Computed values

LAK on r2SCAN geometries predicts that a Zn atom (bonded to 4 O; 2.84 Å from the defect) at interstitial H (charge -1; as a hydroxyl; nearest metals In at 2.5 Å, In at 2.7 Å, Zn at 2.8 Å, Zn at 2.8 Å and In at 2.9 Å) in amorphous In-Ga-Zn oxide (In:Ga:Zn = 2:1:1) (remark: such values missed their lab check; a learned potential made the glass; the structure isn't a minimum in HSE06; metals trap two of the electrons, and in HSE06 such forms are almost never as stable as charge +1; includes a lasting rearrangement of the glass) has a ⁶⁷Zn NQCC (C_Q) of 32.1 MHz.

PBE0-D3(BJ)/SMD//B3LYP-D4 gives the aqueous cleavage of the Ge-O bond of GeF3-OSiH3 (a cluster model of SiGe's oxide) by HF2⁻ (3 further explicit waters, etchant at 1 mol/L, an alternative to the lowest path found, associative path) (remark: this method missed its lab check; rough, as a constrained structure stands in for a saddle) a largest free energy barrier at 25 °C measured from the reactants or any preceding minimum of 42.5 kJ/mol.